Formula  Symmetry  Case  Theory  Remark  Integrated spin magnetization in the atom's Voronoi volume [electrons]
diamond cubic Si  Fd-3m, #227  substitutional Mo atom, charge -1, spin 1/2, about D2d symmetry, nucleus: Si with 4 Si at 2.35 to 2.36 Å, 3.87 Å from the atom with the most spin, mean of 8 alike  PBEsol on HSE06 geometries  -  0.005
zinc-blende SiGe  F-43m  interstitial C, an ordered alloy, charge +1, spin 1/2, about C2v symmetry, nucleus: Ge with 4 Si at 2.38 to 2.40 Å, 3.33 Å from the atom with the most spin, mean of 4 alike  PBEsol on HSE06 geometries  sensitive to the k-mesh  0.023